First-principles data

Calculations on hexagonal CeCoH2Sn (P6_3/mmc, No. 194) with r2SCAN yield a states at the Fermi level per eV per atom of its element (Ce 5d) of 0.59, a states at the Fermi level per eV per atom of its element (Ce 4f) of 1.14, a states at the Fermi level per eV per atom of its element (Co 3d) of 1.30, a states at the Fermi level per eV per atom of its element (Sn 5s) of 0.015, a states at the Fermi level per eV per atom of its element (Sn 5p) of 0.52 and a states at the Fermi level per eV per atom of its element (H 1s) of 0.018. Calculations on tetragonal Al2BLaTc2 (P4/mmm, No. 123) with r2SCAN yield a states at the Fermi level per eV per atom of its element (La 5d) of 0.48, a states at the Fermi level per eV per atom of its element (La 4f) of 0.079, a states at the Fermi level per eV per atom of its element (Tc 4d) of 1.06, a states at the Fermi level per eV per atom of its element (Al 3p) of 0.17 and a states at the Fermi level per eV per atom of its element (B 2p) of 0.084. Calculations on Mg8Rh (I4/mmm) with r2SCAN yield a states at the Fermi level per eV per atom of its element (Rh 4d) of 0.50. Calculations on orthorhombic Hf2PtRh (Cmcm, No. 63) with r2SCAN yield a states at the Fermi level per eV per atom of its element (Hf 5d) of 0.48, a states at the Fermi level per eV per atom of its element (Rh 4d) of 0.27 and a states at the Fermi level per eV per atom of its element (Pt 5d) of 0.12. Calculations on monoclinic GaGe2Ni8 (C2/m, No. 12) with r2SCAN yield a states at the Fermi level per eV per atom of its element (Ni 3d) of 0.79, a states at the Fermi level per eV per atom of its element (Ga 4s) of 0.064, a states at the Fermi level per eV per atom of its element (Ga 4p) of 0.25, a states at the Fermi level per eV per atom of its element (Ge 4s) of 0.081 and a states at the Fermi level per eV per atom of its element (Ge 4p) of 0.28. With r2SCAN, we obtain for monoclinic As4Pd4TiZr2 (Pm, No. 6) a states at the Fermi level per eV per atom of its element (Zr 4d) of 0.16, a states at the Fermi level per eV per atom of its element (Ti 3d) of 0.36, a states at the Fermi level per eV per atom of its element (Pd 4d) of 0.065, a states at the Fermi level per eV per atom of its element (As 4s) of 0.003 and a states at the Fermi level per eV per atom of its element (As 4p) of 0.068. With r2SCAN, we obtain for orthorhombic Ba2Ge4Pd5 (Cmce, No. 64) a states at the Fermi level per eV per atom of its element (Ba 5d) of 0.41, a states at the Fermi level per eV per atom of its element (Pd 4d) of 0.22, a states at the Fermi level per eV per atom of its element (Ge 4s) of 0.051 and a states at the Fermi level per eV per atom of its element (Ge 4p) of 0.39. Calculations on orthorhombic Fe13Si3 (Amm2, No. 38) with r2SCAN yield a states at the Fermi level per eV per atom of its element (Fe 3d) of 0.46 and a states at the Fermi level per eV per atom of its element (Si 3p) of 0.16. Calculations on tetragonal Fe5Ta4Zn (P4/mmm, No. 123) with r2SCAN yield a states at the Fermi level per eV per atom of its element (Ta 5d) of 0.42, a states at the Fermi level per eV per atom of its element (Fe 3d) of 0.50 and a states at the Fermi level per eV per atom of its element (Zn 3d) of 0.013. With r2SCAN, we obtain for cubic AuNiSc2 (Fm-3m, No. 225) a states at the Fermi level per eV per atom of its element (Sc 3d) of 0.67, a states at the Fermi level per eV per atom of its element (Ni 3d) of 0.55 and a states at the Fermi level per eV per atom of its element (Au 5d) of 0.11. With r2SCAN, we obtain for tetragonal AgPtZn2 (P4/mmm, No. 123) a states at the Fermi level per eV per atom of its element (Pt 5d) of 0.14, a states at the Fermi level per eV per atom of its element (Ag 4d) of 0.034 and a states at the Fermi level per eV per atom of its element (Zn 3d) of 0.006. Calculations on monoclinic LaP6Pt4 (C2/c, No. 15) with r2SCAN yield a states at the Fermi level per eV per atom of its element (La 5d) of 0.91, a states at the Fermi level per eV per atom of its element (La 4f) of 0.090, a states at the Fermi level per eV per atom of its element (Pt 5d) of 0.12 and a states at the Fermi level per eV per atom of its element (P 3p) of 0.14. Calculations on rhombohedral CuIn4S8Sn (R3m, No. 160) with r2SCAN yield a states at the Fermi level per eV per atom of its element (Cu 3d) of 0.089, a states at the Fermi level per eV per atom of its element (In 5s) of 0.042, a states at the Fermi level per eV per atom of its element (In 5p) of 0.026, a states at the Fermi level per eV per atom of its element (Sn 5s) of 0.69, a states at the Fermi level per eV per atom of its element (Sn 5p) of 0.031 and a states at the Fermi level per eV per atom of its element (S 3p) of 0.15. With r2SCAN, we obtain for orthorhombic B4V3 (Immm, No. 71) a states at the Fermi level per eV per atom of its element (V 3d) of 0.80 and a states at the Fermi level per eV per atom of its element (B 2p) of 0.051. With r2SCAN, we obtain for trigonal Al4Li9Sn5 (P-3m1, No. 164) a states at the Fermi level per eV per atom of its element (Al 3p) of 0.20, a states at the Fermi level per eV per atom of its element (Sn 5s) of 0.078 and a states at the Fermi level per eV per atom of its element (Sn 5p) of 0.22. With r2SCAN, we obtain for tetragonal PPd5Ta (P4/mmm, No. 123) a states at the Fermi level per eV per atom of its element (Ta 5d) of 1.51, a states at the Fermi level per eV per atom of its element (Pd 4d) of 0.28 and a states at the Fermi level per eV per atom of its element (P 3p) of 0.46.